When the reactant-complex minimum on the gas-phase potential energy surface for the protolysis InF3 + CH3C(O)OH → In(CH3C(O)O)F2 + HF (multiplicity = 1) is calculated with ωB97X-D3(BJ), the length of the In–F bond that is cleaved in the reaction is 2.02 Å, the Mayer bond order for the indium–fluorine bond that undergoes cleavage in the reaction is 0.61, the length of the H–O bond that is cleaved in the reaction is 1.03 Å, the Mayer bond order for the hydrogen–oxygen bond that undergoes cleavage in the reaction is 0.82, the In-O bond distance (bond that forms during the reaction) is 2.15 Å and the MBO(In–O) for the bond formed during the reaction is 0.43.

We ran ωB97X-D3(BJ) on In(OH)F2 + H2O → In(OH)2F + HF (gas-phase protonolysis) and found that its reacting In-F bond length in reactant 1 is 1.92 Å, its BO_Mayer(In–F) of the reacting bond in reactant 1 is 0.89, its first reactant's Hirshfeld charge on indium is 0.93 e, its reacting H-O bond distance in reactant 2 is 0.96 Å and its Mayer bond index for the H-O bond that reacts in the second reactant is 1.00.